Calculations on Pb substituting for Mg (PbMg) in post-perovskite magnesium metagermanate (1-in-6 replacement) with PBEsol yield a unit-cell parameter a of 2.876 Å, a b-axis length of 9.644 Å, a unit-cell parameter c of 7.095 Å, a doped-site bond distance d_avg, averaged over the 8 nearest neighbours of 2.434 Å and a relative change in mean atomic volume of 7.233 %.